Calculated properties

Within r²SCAN, Ni3O8 (space group R-3) is found to have a D(E) averaged from about 0.4 eV below to about 0.4 eV above EF of 0.282 states/eV per atom, a DOS spin polarization near EF of 90.42 % and a largest atomic spin magnetic moment of 1.274 Bohr magnetons.
Within HSE12s, ZrMn6GaSi5 (space group P-6m2) is found to have a D(E) averaged from about 0.4 eV below to about 0.4 eV above EF of 0.291 states/eV per atom, a DOS spin polarization near EF of -24.12 % and a largest atomic spin magnetic moment of 4.141 Bohr magnetons.